At the SCAN level, Al2ScInN4 [P2/m] (+2.4% uniaxial strain along [001], other dimensions held) (remark: doubtful) shows a mean electron effective mass of 0.41 electron masses.

According to optB88-vdW, HgZnSn2O6 [R3, no. 146] (-1.2% biaxial strain parallel to (0001)) has a mean electron effective mass of 0.13 electron masses.

At the DFT (LDA) level, ordered AlSb0.5As0.5 [F-43m, no. 216] shows a mean electron effective mass of 0.09 electron masses.

At the DFT-PBE level, Zn2SnGeO6 [R3, no. 146] shows a mean electron effective mass of 0.20 electron masses.

At the DFT-PBE level, Ga5AlN6 [P31m, no. 157] (uniaxially strained by +2% along [11-20]) shows a mean electron effective mass of 0.18 electron masses.

At the DFT-PBEsol level, Sc3V3N8 [P-6, no. 174] (remark: doubtful) shows a mean electron effective mass of 1.72 electron masses.

At the DFT-r2SCAN level, a sheet of NbWReS6 (+1.2% biaxial strain in its plane) shows a mean electron effective mass of 1.12 electron masses.

At the DFT (LDA) level, NaH [Fm-3m] shows a mean electron effective mass of 0.45 electron masses.

At the DFT-PBEsol level, MgZn3O4 [Cc] (-2% biaxial strain in the (001) plane) shows a mean electron effective mass of 0.21 electron masses.

According to DFT-PBE, GeSiO4 [P21/c] (+2.4% biaxial strain in the (010) plane, other dimensions held) has a mean electron effective mass of 0.29 electron masses.

At the optB88-vdW level, SbScSe2Te [R3m] shows a mean electron effective mass of 0.54 electron masses.

At the DFT-r2SCAN level, YScB2O6 [R-3, no. 148] (+1% biaxial strain parallel to (0001)) shows a mean electron effective mass of 1.65 electron masses.

At the DFT-PBE level, Y2In2AlGaN6 [Pm, no. 6] shows a mean electron effective mass of 0.16 electron masses.

According to GLLB-SC, Pb3HfF10 [Pmmm, no. 47] has a mean electron effective mass of 0.55 electron masses.

According to BLYP, Au2ZnSiS4 [I-42m, no. 121] has a mean electron effective mass of 0.10 electron masses.

At the DFT-PBEsol level, a sheet of SnGeSb4S8 shows a mean electron effective mass of 0.15 electron masses.

At the DFT-PBEsol level, ordered Ge1.5Si1.5N4 [C2, no. 5] (-4.5% axial strain along [001] at fixed cross-section) shows a mean electron effective mass of 0.54 electron masses.

At the RPBE level, MgZnSnGeO6 [R3, no. 146] (external pressure of 2 GPa) shows a mean electron effective mass of 0.27 electron masses.

At the DFT (LDA) level, InAlO3 [C2/m, no. 12] shows a mean electron effective mass of 0.26 electron masses.

At the DFT-r2SCAN level, InBAlAs3 [Cm, no. 8] (remark: doubtful) shows a mean electron effective mass of 0.28 electron masses.

At the SCAN level, InGaAl2S6 [P-3m1, no. 164] shows a mean electron effective mass of 0.47 electron masses.

According to DFT-PBE, Sc2AgCuCl8 [P-4] has a mean electron effective mass of 1.24 electron masses.

According to DFT-PBE, Zr3Sn3N8 [R3] has a mean electron effective mass of 0.29 electron masses.

According to DFT-PBEsol, ordered W0.75Mo0.25O3 [I4mm, no. 107] (-2.4% biaxial strain parallel to (001)) (remark: doubtful) has a mean electron effective mass of 0.23 electron masses.

According to PBE+D3(BJ), ordered In0.75Ga0.25S [Cm, no. 8] (constrained to the In3GaSe4 lattice) has a mean electron effective mass of 0.14 electron masses.

According to DFT-PBE, BaSrTi2O6 [P4/mmm] (+6.75% shear strain between [110] and [001]) has a mean electron effective mass of 0.58 electron masses.

According to LAK, InGa2BN4 [Cm, no. 8] (external pressure of 5 GPa) has a mean electron effective mass of 0.25 electron masses.

At the DFT-PBE level, ScAl2N3 [P63mc] (on the lattice of GaAl2N3) shows a mean electron effective mass of 0.89 electron masses.

According to DFT-PBE, BC2N [P2221, no. 17] has a mean electron effective mass of 0.42 electron masses.

At the DFT-PBEsol level, Sc2InGaS6 [Cm] (+1% biaxial strain in the (001) plane) shows a mean electron effective mass of 0.85 electron masses.

According to DFT-PBE, Mg3Cd3Zn2O8 [Pmm2, no. 25] (+1.5% biaxial strain parallel to (001)) has a mean electron effective mass of 0.18 electron masses.

At the PBEsol+D3 level, CaSO4 (calcium sulfate) [F-43m, no. 216] (external pressure of 2 GPa) shows a mean electron effective mass of 0.71 electron masses.